[r2SCAN meta-GGA] a-InGaZnO (In:Ga:Zn = 4:1:1), In atom (bonded to 6 O; 2.99 Å from the defect) at interstitial H (charge -1; as a hydroxyl; nearest metals In at 2.5 Å, In at 2.5 Å, Zn at 2.5 Å, In at 2.8 Å and In at 3.0 Å) (remark: such values missed their lab check, which had only other elements; a learned potential made the glass; metals trap two of the electrons, and in HSE06 such forms are almost never as stable as charge +1; includes a lasting rearrangement of the glass; the sign means little, as η is near 1): quadrupole coupling constant C_Q of ¹¹⁵In = -111 MHz, EFG asymmetry parameter η = 0.92